Formula  Space group  Case  Method  E<sub>vac</sub> − E<sub>VBM</sub> [eV]
Pb3CdS2Se2  R-3m  (11-20) surface, 10.4 Å film  optB86b-vdW  4.92
OsTe<sub>2</sub>  -  (010) thin film, thickness ≈ 13 Å, Se substituted for the outermost Te  DFT-LDA  5.08
Al2O3  C2/c  (110) surface, 9.3 Å film  sX-LDA  9.19
LiCsCl<sub>2</sub> (001) surface  P4/nmm, tetragonal  9.4 Å slab  r2SCAN meta-GGA  6.32
Zn<sub>2</sub>Cd<sub>2</sub>MgS<sub>5</sub> (010) surface  Cm, monoclinic  7.9 Å slab  HSE06 hybrid DFT  6.79
InSc<sub>3</sub>N<sub>4</sub> (100) surface  I4/mmm, tetragonal  4.5 Å slab  DFT-LDA  4.29
Ta<sub>2</sub>NiO<sub>6</sub> (100) surface  P4<sub>2</sub>/mnm, tetragonal  9.5 Å slab  r2SCAN meta-GGA  7.49
B<sub>4</sub>P<sub>2</sub>AsSb (11-20) surface  R3m, rhombohedral  6.7 Å slab  HISS  5.83
Zr<sub>4</sub>S<sub>7</sub>Se  Cm, monoclinic  ultrathin sheet, 1 monolayer  DFT-LDA  6.44
IrCuS<sub>2</sub> (100) surface  C2/m, monoclinic  11.7 Å slab  GGA-PBEsol  3.96
BeP2  P41212  (001) surface, 4.2 Å film  MGGAC  5.89
Ga<sub>2</sub>InP<sub>2</sub>Sb (100) surface  Imm2, orthorhombic  8.1 Å slab  r2SCAN meta-GGA  4.95
IrFr<sub>3</sub>F<sub>6</sub> (110) surface  Fm-3m, cubic  10.2 Å slab  HSE06 hybrid DFT  4.59
Cd<sub>2</sub>STe (010) surface  Pmc2<sub>1</sub>, orthorhombic  7.5 Å slab  HISS+SOC  5.85
MnCs<sub>2</sub>F<sub>2</sub>Cl<sub>4</sub> (100) surface  I4/mmm, tetragonal  10.3 Å slab  HSE06 hybrid DFT  7.47
AgGaO2  Pna21  (100) surface, 10.9 Å film  GGA-PBEsol  5.62
MgRa<sub>2</sub>F<sub>6</sub> (100) surface  I4/mmm, tetragonal  4.1 Å slab  r2SCAN meta-GGA  8.27
CuGaTe2  -  (110) film, about 8 Å thick, with Se for the outermost Te  SCAN  5.03
LiBC (11-20) surface  P6<sub>3</sub>/mmc, hexagonal  4.1 Å slab  GGA-PBEsol  4.05
PdKH (100) surface  Cmcm, orthorhombic  10.9 Å slab  HSE06 hybrid DFT  3.74
MgCd3ZnTe5  R3m  (11-20) surface, 4.5 Å film  DFT-LDA  5.66
chalcopyrite GaAlAs2  I-42d  (110) surface, 18.0 Å film  HISS+SOC  5.78
Sr<sub>2</sub>AsI  -  (11-20) thin film, thickness ≈ 9 Å, indices referred to the ordered cell, P substituted for the outermost As  HSEsol  3.79
CsRbHOCl  Cm  (010) surface, 8.6 Å film  r2SCAN+D4  3.96
CsO<sub>2</sub>Cl (100) surface  Cmcm, orthorhombic  16.2 Å slab  GGA-PBEsol  4.72
double perovskite ZrLa<sub>2</sub>MgO<sub>6</sub> (010) surface  -  11.5 Å slab  HISS+SOC  6.99
Cd<sub>5</sub>STe<sub>4</sub> (11-20) surface  R3m, rhombohedral  6.8 Å slab  DFT-LDA  5.54
PbCs<sub>2</sub>F<sub>2</sub>Cl<sub>2</sub> (100) surface  I4/mmm, tetragonal  9.7 Å slab  N12-SX  5.96
Ba2Ag2AsSb  P-6m2  (11-20) surface, 9.4 Å film  GGA-PBEsol  3.58
Hg<sub>3</sub>SnSe<sub>4</sub> (100) surface  I-42m, tetragonal  12.5 Å slab  GGA-PBEsol  4.88
In5Cl3I2  C2/m  (100) surface, 12.7 Å film  r2SCAN meta-GGA  5.29
InGaAl2O6  C2/c  (001) surface, 10.4 Å film  r2SCAN meta-GGA  7.18